DFT results

1. K$_{3}$ZnF$_{6}$ [I4/m, No. 87], Cs$_{\mathrm{K}}$ center (8-fold site), 1 in every 9 substituted: HSE06 near-Fermi-level density of states (DOS, window half-width ≈ 0.4 eV) 0.465 states/eV per atom
2. Ag$_{2}$AuSn [Cmcm, No. 63]: AM05 near-Fermi-level density of states (DOS, window half-width ≈ 0.4 eV) 0.324 states/eV per atom
3. Pt$_{3}$CuAl$_{2}$ [P4/mmm, No. 123], Ag$_{\mathrm{Cu}}$ center, 1 in every 4 substituted: r2SCAN+SOC near-Fermi-level density of states (DOS, window half-width ≈ 0.4 eV) 0.294 states/eV per atom
4. Mg$_{10}$Zn$_{3}$Ga$_{3}$ [P-62m, No. 189], V$_{\mathrm{Zn}}^{0}$ center, 32 atoms/cell: r2SCAN near-Fermi-level density of states (DOS, window half-width ≈ 0.4 eV) 0.351 states/eV per atom
5. W2Rh3Co3 [P-6m2], neutral W vacancy (site 1 of 2), 24-atom cell: HSE06 near-Fermi-level density of states (DOS, window half-width ≈ 0.4 eV) 0.411 states/eV per atom, spin polarization ratio near the Fermi energy -9.89 %, net spin magnetization integrated over the cell 16.81 Bohr magnetons, maximum local spin moment 2.102 Bohr magnetons
6. Ti$_{2}$IrRhNi$_{2}$Al$_{2}$ [P-4m2, No. 115]: PBEsol near-Fermi-level density of states (DOS, window half-width ≈ 0.4 eV) 0.804 states/eV per atom
7. Ta$_{2}$NbAl$_{9}$ [I4/mmm, No. 139], Fe$_{\mathrm{Al}}$ center (site 4 of 4), 1 in every 36 substituted: PBEsol near-Fermi-level density of states (DOS, window half-width ≈ 0.4 eV) 0.259 states/eV per atom, spin polarization ratio near the Fermi energy -14.81 %, net spin magnetization integrated over the cell 3.459 Bohr magnetons, maximum local spin moment 2.744 Bohr magnetons
8. FePd$_{2}$Ni$_{5}$ [Pbam, No. 55], Fe$_{\mathrm{Ni}}^{0}$ center (site 3 of 3), 32 atoms/cell: HSE06 (remark: doubtful: the cells may be in different spin or electronic states, so their differences needn't come from the stated change) near-Fermi-level density of states (DOS, window half-width ≈ 0.4 eV) 0.297 states/eV per atom, spin polarization ratio near the Fermi energy -42.63 %, net spin magnetization integrated over the cell 36.67 Bohr magnetons
9. Pt$_{5}$Cu$_{2}$Ga [Pbam, No. 55], Ag$_{\mathrm{Cu}}$ center, 1 in every 8 substituted: HSE12s near-Fermi-level density of states (DOS, window half-width ≈ 0.4 eV) 0.394 states/eV per atom
10. ZrIr2In [P4/mmm], Y substituting for Zr, 1 in 8: r2SCAN+SOC near-Fermi-level density of states (DOS, window half-width ≈ 0.4 eV) 0.355 states/eV per atom
11. Fe$_{5}$Si$_{3}$ [Im-3m, No. 229]: WC near-Fermi-level density of states (DOS, window half-width ≈ 0.4 eV) 0.629 states/eV per atom, spin polarization ratio near the Fermi energy 26.73 %, maximum local spin moment 2.365 Bohr magnetons; vs lab value: Fe5Si3 (D8_8 (Mn5Si3 type), P63/mcm): ordered moment = 1.05 μB (for Fe, 0 K, 4d site)
12. antiperovskite Ca$_{3}$GeN: LDA near-Fermi-level density of states (DOS, window half-width ≈ 0.4 eV) 0.678 states/eV per atom
13. ScZr3S [Pm-3m]: SCAN near-Fermi-level density of states (DOS, window half-width ≈ 0.4 eV) 0.857 states/eV per atom
14. Sr$_{3}$Ti$_{2}$O$_{6}$ [I4/mmm, No. 139]: AM05 near-Fermi-level density of states (DOS, window half-width ≈ 0.4 eV) 0.370 states/eV per atom
15. HfZrIr2Ni2 [Pm]: r2SCAN near-Fermi-level density of states (DOS, window half-width ≈ 0.4 eV) 0.701 states/eV per atom, alloy formation enthalpy from the Cmcm parent compounds HfIrNi and ZrIrNi 0.755 meV per atom
16. PtSi$_{2}$ [Fm-3m, No. 225]: OFR2 near-Fermi-level density of states (DOS, window half-width ≈ 0.4 eV) 0.310 states/eV per atom
17. Au$_{5}$In$_{6}$Sb$_{4}$ [P1, No. 1], V$_{\mathrm{Au}}^{0}$ center (site 5 of 5), 30 atoms/cell: PBEsol near-Fermi-level density of states (DOS, window half-width ≈ 0.4 eV) 0.400 states/eV per atom
18. Ti$_{2}$V$_{3}$Fe [R-3m, No. 166], Fe$_{\mathrm{V}}^{0}$ center, 24 atoms/cell: HISS near-Fermi-level density of states (DOS, window half-width ≈ 0.4 eV) 0.488 states/eV per atom
19. MgCo$_{6}$P$_{4}$ [P-6m2, No. 187], Te$_{\mathrm{P}}$ center (9-fold site), 1 in every 12 substituted: r2SCAN-L near-Fermi-level density of states (DOS, window half-width ≈ 0.4 eV) 0.629 states/eV per atom
20. 1T-SiTe2 [P-3m1], Al substituting for Si, 4.17% Al: HSE06+D3(BJ) near-Fermi-level density of states (DOS, window half-width ≈ 0.4 eV) 0.346 states/eV per atom
21. Ag$_{2}$CuAlSe$_{4}$ [I-4, No. 82], In$_{\mathrm{Cu}}$ center, 1 in every 4 substituted: r2SCAN near-Fermi-level density of states (DOS, window half-width ≈ 0.4 eV) 0.553 states/eV per atom
22. SrMg$_{2}$In$_{9}$ [P4/mmm, No. 123], C$_{\mathrm{i}}^{0}$ center, 24 atoms/cell: optB88-vdW near-Fermi-level density of states (DOS, window half-width ≈ 0.4 eV) 0.434 states/eV per atom
23. Cu$_{2}$GeS$_{3}$ [Imm2, No. 44], Be$_{\mathrm{Ge}}$ center, 1 in every 5 substituted: r2SCAN+D3(BJ) near-Fermi-level density of states (DOS, window half-width ≈ 0.4 eV) 0.290 states/eV per atom
24. hcp Ru [P63/mmc], Mn substituting for Ru, 1 in 36: N12 near-Fermi-level density of states (DOS, window half-width ≈ 0.4 eV) 0.843 states/eV per atom
25. FeRh$_{2}$Al$_{3}$ [P4/mmm, No. 123]: rMS-RPBEl near-Fermi-level density of states (DOS, window half-width ≈ 0.4 eV) 0.429 states/eV per atom
26. Y$_{8}$PtSe$_{3}$S$_{4}$ [R-3m, No. 166]: LDA near-Fermi-level density of states (DOS, window half-width ≈ 0.4 eV) 0.476 states/eV per atom
27. Ti$_{3}$Zn [Pm-3m, No. 221]: HSE06 near-Fermi-level density of states (DOS, window half-width ≈ 0.4 eV) 0.812 states/eV per atom
28. Co$_{2}$NiAg [P4/mmm, No. 123]: vdW-DF2 near-Fermi-level density of states (DOS, window half-width ≈ 0.4 eV) 1.345 states/eV per atom, spin polarization ratio near the Fermi energy -74.63 %, maximum local spin moment 1.692 Bohr magnetons
29. SrRh2O6 [P-31m], neutral O interstitial, 27-atom cell: r2SCAN+D3(BJ)-ATM near-Fermi-level density of states (DOS, window half-width ≈ 0.4 eV) 0.359 states/eV per atom, spin polarization ratio near the Fermi energy -51.03 %, net spin magnetization integrated over the cell 11.98 Bohr magnetons, maximum local spin moment 0.959 Bohr magnetons
30. Y$_{2}$Rh$_{5}$P$_{2}$ [P4/mmm, No. 123], V$_{\mathrm{Y}}^{0}$ center (16-fold site), 36 atoms/cell: HSE06 near-Fermi-level density of states (DOS, window half-width ≈ 0.4 eV) 0.408 states/eV per atom
31. CrCoPt2 [P4/mmm]: PBEsol (remark: doubtful) near-Fermi-level density of states (DOS, window half-width ≈ 0.4 eV) 1.067 states/eV per atom, spin polarization ratio near the Fermi energy 77.07 %, maximum local spin moment 2.575 Bohr magnetons
32. Sr2Ag4SnGe3 [P-4m2], neutral Ge-on-Ag antisite (site 3 of 3), 30-atom cell: PBEsol near-Fermi-level density of states (DOS, window half-width ≈ 0.4 eV) 0.382 states/eV per atom